DFT results

Within rev-vdW-DF2, cleavage of iodine from surface-bound CH3I, with CH3 and I both staying adsorbed, on Mo3Si(110) terminated by silicon (remark: this method missed its lab check) is found to have a reaction barrier measured from the adsorbed reactant of 0.74 eV and a transition-state energy referenced to the vapor-phase reactant of -0.04 eV. the surface reaction CH2CCC_ads → CH2C_ads + C2_ads at the Co/Si-terminated (100) surface of CoSi was studied in rev-vdW-DF2 (remark: this method missed its lab check), where its reaction barrier measured from the adsorbed reactant equals 1.21 eV.